DFT results

[r2SCAN+U] Mn2MoO6 (Cm): shear modulus μ = 36 GPa, modulus of elasticity in tension = 94 GPa
[r2SCAN] orthorhombic Ni9Sn (Cmmm): shear modulus μ = 88 GPa, modulus of elasticity in tension = 230 GPa
[r2SCAN+U+rVV10] monoclinic Al2Cl8Ni (C2/c): shear modulus μ = 8 GPa, modulus of elasticity in tension = 19 GPa
[r2SCAN] cubic Mn3NRu (Pm-3m): shear modulus μ = 93 GPa, modulus of elasticity in tension = 233 GPa
[r2SCAN] rhombohedral Ga3SnV (R-3m): shear modulus μ = 65 GPa, modulus of elasticity in tension = 155 GPa
[r2SCAN] trigonal Fe2RhSnTi2 (P-3m1): shear modulus μ = 85 GPa, modulus of elasticity in tension = 215 GPa
[r2SCAN] orthorhombic B2O3 (Imm2): shear modulus μ = 161 GPa, modulus of elasticity in tension = 359 GPa; vs expt.: B2O3 (amorphous): Young's modulus = 17.4 GPa (293 K); B2O3 (amorphous, glass): shear modulus = 6.55 GPa (298 K)
[r2SCAN+rVV10] rhombohedral O3OsTl (R-3): shear modulus μ = 24 GPa, modulus of elasticity in tension = 61 GPa
[r2SCAN] orthorhombic BaBi2Fe3KMnO10 (Pmm2): shear modulus μ = 57 GPa, modulus of elasticity in tension = 147 GPa
[r2SCAN] LaO2 (C2/m): shear modulus μ = 39 GPa, modulus of elasticity in tension = 101 GPa
[PBEsol] monoclinic O7Ti2Y2 (C2/m): shear modulus μ = 37 GPa, modulus of elasticity in tension = 101 GPa
[r2SCAN] hexagonal B2Fe (P63/mmc): shear modulus μ = 190 GPa, modulus of elasticity in tension = 460 GPa
[r2SCAN+U] orthorhombic O3V2 (Ibca): shear modulus μ = 86 GPa, modulus of elasticity in tension = 228 GPa; vs expt.: O3V2 (α-Al2O3 type (trigonal), R-3c): shear modulus = 81.2 GPa (single crystal, 298 K, Hill average, ultrasonic pulse)
[r2SCAN] orthorhombic Ga3PtSc4 (Amm2): shear modulus μ = 49 GPa, modulus of elasticity in tension = 124 GPa
[r2SCAN] Zr3Nb2Ge3 (P4bm): shear modulus μ = 92 GPa, modulus of elasticity in tension = 228 GPa
[r2SCAN] tetragonal Al7Fe4Nb (P4/mmm): shear modulus μ = 96 GPa, modulus of elasticity in tension = 233 GPa